CaAgO2 (Cmme, No. 67) by DFT-r2SCAN -> lowest bulk plasmon energy 3.26 eV, energy width of the transparent range above the plasmon 0.00 eV
BGO (Bi4Ge3O12), Ge_i by r²SCAN with HSE06 band edges -> (3-/4-) charge transition level below the CBM 0.60 eV
double perovskite La2MgSnO6, mobile electrons by r²SCAN+SOC -> absolute Seebeck coefficient S(T = 300 K) at doping level N = 1e+21 cm⁻³ -7 μV/K
orthorhombic LaScO3 (Pnma, No. 62), hole-type charge carriers by HSE06+SOC -> peak τ-scaled power factor σS²/τ at 600 K 28 ×10¹⁰ W/(m K² s), peak τ-scaled power factor σS²/τ at 900 K 30 ×10¹⁰ W/(m K² s)
PaVO4 (Cmmm, No. 65) by r²SCAN+SOC -> magnetic anisotropy energy density 0.070 MJ/m³, magnetocrystalline energy 0.034 meV per magnetic atom
CdZn4Se5 (I-4m2) by DFT-r2SCAN -> one-dimensional rms displacement of Cd atoms at 0 K 0.046 Å, one-dimensional rms displacement of Zn atoms at 0 K 0.049 Å, one-dimensional rms displacement of Se atoms at 0 K 0.043 Å
Ag3IrI2Cl6 (C2/m, No. 12) by r²SCAN+rVV10 -> electric field gradient (EFG) Vzz at iridium nuclei 6.79 ×10²¹ V/m², EFG asymmetry (Ir) 0.56, unsigned quadrupole coupling constant (QCC) of Ir 134 MHz, maximum iridium nuclear quadrupole resonance (NQR) frequency 70.4 MHz
V(C4O4)(OH)·3H2O (P-1) by r²SCAN+SOC -> magnetic anisotropy energy density 0.0054 MJ/m³, magnetocrystalline energy 0.0063 meV per magnetic atom